First-principles data

At the rVV10 level, Li substituting for Mg (12-fold site) in Mg2Rh (P-62m) (1 in 18) shows an average DOS within approximately ±0.4 eV of the Fermi level of 0.362 states/eV per atom.
According to r2SCAN, a P atom occupying a Ge lattice site (P_Ge) (site 2 of 5) in Ge7C (Pmm2) (3.57% P) has an average DOS within approximately ±0.4 eV of the Fermi level of 0.101 states/eV per atom.